## C15 Co2Nb, +3% axial strain in the [111] direction
PBEsol results
remark: without LO-TO splitting
highest optical phonon frequency at Γ: 362 cm-1

## Hg4S3Se (space group I4/mmm), at the lattice parameters of Cd4S3Se
LAK results
N(E) within ~0.2 eV of EF: 0.430 states/eV per atom